Calculated properties

Compound  Symmetry  System  Functional  Result
SiSe2  P21/c  Re substituting for Si (site 2 of 2), 1 in 8  r²SCAN+D3(BJ)  substitution energy 2.65 eV
C₂N₂TaTi₃  No. 166  -  r²SCAN+SOC  electronic density of states near the Fermi level (within about 0.2 eV) 0.355 states/eV per atom